DFT results

We ran r²SCAN on Fe on Hf's site in monoclinic HfO2 [P21/c] (net spin 5 μB at charge -1 and 4 μB at charge -2) (remark: the host also self-traps holes; such barriers missed their lab check, and real ones can be far lower) and found that its classical hole trapping barrier from configuration-coordinate potential energy curves, defect charge -2 before capture is 1.75 eV and its hole capture barrier from Marcus theory (initial charge state -2) is 1.61 eV.
We ran HISS on C at an interstitial site in β-gallium(III) oxide (net magnetization 1 μB (q = +3), 0 μB (q = +2), metastable geometry for q = +2) (remark: one charge is never the lowest (negative U); a lower electronic state was found; one vibration describes it poorly; the host also self-traps holes; such barriers missed their lab check, and real ones can be far lower) and found that its classical hole trapping barrier from configuration-coordinate potential energy curves, defect charge +2 before capture is 0.06 eV and its hole capture barrier from Marcus theory (initial charge state +2) is 0.02 eV.